First-principles data

## GaN, Nb replacing Ga, charge +1, spin 1/2, about C1 symmetry, nucleus: Ga with 4 N at 1.93 to 1.96 Å, 3.28 Å from the atom with the most spin, the lower in isotropic coupling's size of 2 such
r2SCAN on HSE06 geometries results
remark: the isotropic part lacks core polarization; in a test radical the isotropic part was over 25% off the all-electron value
A_iso(⁶⁹Ga): 99.6 MHz
⁶⁹Ga anisotropic hyperfine parameter b (A∥ = a + 2b): 3.90 MHz